Simulation summary

Compound, System, Theory, CN_eff(F), Average first-shell bond length of F [Å]
non-polar orthorhombic (Pbcn) HfO2 with La on 12.5% of the cation sites and F on 6.25% of the anion sites, "stress-free, one quasi-random Hf28La4O60F4 cell", r²SCAN+rVV10, 2.9, 2.273